Crystal & Space group & Theory & Result \\
\hline
CaZr₅N₆ & C2/m & r2SCAN & stiffness coefficient c46 24.7 GPa \\
Rb2MoF7 & Pmn21 & r²SCAN+U & mean Bader charge on rubidium atoms 0.93 e; mean Bader charge on molybdenum atoms 2.97 e; mean Bader charge on fluorine atoms -0.69 e \\
CaRhPtSi₂ & I4̄m2 & r2SCAN & rhodium 4d occupation number per atom 8.5; normalized first moment of the occupied Rh 4d projected density of states about EF -3.37 eV; platinum 5d occupation number per atom 9.0; normalized first moment of the occupied Pt 5d projected density of states about EF -4.72 eV; silicon 3p occupation number per atom 3.1; normalized first moment of the occupied Si 3p projected density of states about EF -4.15 eV \\
V2O(PO4)2 & Pnma & r²SCAN+U shifted to the HSE06 gap & refractive index along the a axis at 589 nm 2.16; index of refraction along b at a wavelength of 589 nm 2.26; nc(589 nm) 2.01 \\